DFT results

| formula | symmetry | system | functional | result |
|---|---|---|---|---|
| Ge2 N8 Si3 Sn1 | C2, #5 | - | PET-OMAD-S (machine-learned potential) | volume per atom 11.0 Å3/atom |
| beta-trisilicon tetranitride | - | started as P63 | GGA-PBEsol | energy difference ΔE with respect to the P31c phase -0.32 meV/atom |